First-principles data

With GGA-PBEsol, we obtain for BeO₂ (beryllium peroxide) (Pa3̄) (biaxially strained by +2% in the (001) plane) (remark: without LO-TO splitting) a highest zone-center phonon frequency of 929 cm-1.